{"compound": "Rh3In3Ga", "space_group": "R-3m", "method": "r2SCAN meta-GGA", "n(Rh 4d) per atom summed over filled states": 8.5, "band center ε_4d − EF of occupied Rh states [eV]": -2.63, "n(In 5s) per atom summed over filled states": 1.0, "band center ε_5s − EF of occupied In states [eV]": -6.80, "n(In 5p) per atom summed over filled states": 1.9, "band center ε_5p − EF of occupied In states [eV]": -4.05}
{"compound": "YZr₂Sn", "space_group": "Cmcm, No. 63", "method": "r2SCAN meta-GGA", "n(Sn 5p) per atom summed over filled states": 3.3, "band center ε_5p − EF of occupied Sn states [eV]": -2.16}
{"compound": "Zn2GeSiP4", "space_group": "I-4", "method": "r2SCAN meta-GGA", "EFG tensor eigenvalue Vzz for Ge [×10²¹ V/m²]": -0.24, "asymmetry parameter of the electric field gradient at Ge": 0.00, "Ge quadrupolar coupling constant CQ (absolute value) [MHz]": 1.14, "max. NQR freq. (Ge) [MHz]": 0.191, "EFG tensor eigenvalue Vzz for Si [×10²¹ V/m²]": 0.059, "asymmetry parameter of the electric field gradient at Si": 0.00}
{"compound": "KSr₂AcS₄", "space_group": "P2/m, No. 10", "method": "HSE06 hybrid DFT", "computed direct gap Eg^dir [eV]": 2.69, "computed electronic band gap Eg with SOC included [eV]": 2.68, "computed direct band gap with SOC [eV]": 2.68}